Calculated properties

wurtzite ZnO (P63mc), silver-sodium pair (AgZn–NaZn), charge -1, spin 1/2, about Cs symmetry, nucleus: Na with 4 O at 2.17 to 2.25 Å, part of the defect, 2.96 Å from the atom with the most spin | DD-PBE0 on HSE06 geometries (remark: sensitive to the k-mesh; the isotropic part lacks core polarization) | isotropic part of the sodium-23 hyperfine tensor: -3.78 MHz | ²³Na axial hyperfine parameter b (with A∥ = a + 2b): -0.56 MHz